Simulation summary

Q: What does HSE06-D3//r²SCAN+rVV10 give for C2H6 adsorbed on α-quartz SiO2(0001) with 9.7 geminal silanols per nm² (coverage 0.70 per nm², intact) (remark: the same calculation in r2SCAN+rVV10 missed its lab check)?
A: The adsorption energy (negative if bound) is -0.20 eV.